We ran DFT-PBEsol on ordered Mg0.2Cd0.8Se0.4Te0.6 (I-4m2) (-1.5% uniaxial strain along [110]) and found that its unit cell dimension a is 4.464 Å, its lattice parameter c is 31.27 Å, its density is 5.410 g/cm³, its average nearest-neighbor distance is 2.707 Å, its shortest Mg–X distance (X in the first shell) is 2.593 Å and its longest Mg–neighbour distance in the first coordination sphere is 2.593 Å.